Within r2SCAN on r2SCAN+rVV10 geometries, a Hf atom (bonded to 3 N and 5 C, and to Ge of the surface) of intact adsorbed HfCp(NMe2)3 on clean Ge(100)-p(2×2) with buckled dimers (θ = 0.78 nm⁻²) (remark: partly dissociated, with a bond stretched by over 18%) is found to have a Bader charge of Hf (ground state) of 2.20 e.